Formula, System, Method, Remark, "Core-level W 4f7/2 binding energy (from the Fermi level, calibrated to one measured line) [eV]", Core-level W 4f7/2 binding-energy shift (relative to the substrate's own line) [eV], Initial-state part of the W 4f7/2 shift (relative to the substrate's own line) [eV], Final-state (screening) part of the W 4f7/2 shift (relative to the substrate's own line) [eV]
bare W(110) slab, "surface W atom (bonded to 10 W, and to Si of the adsorbate; level with the adsorbate-free surface's top heavy atom) beside the adsorbed product of the step SiCl4 → SiCl3* + Cl*, areal coverage of 0.88 per square nanometer", r2SCAN ΔSCF on r2SCAN+rVV10 geometries, "its lab check passed, but had no case like this; the product may have lower forms", 30.86, -0.53, -0.46, -0.07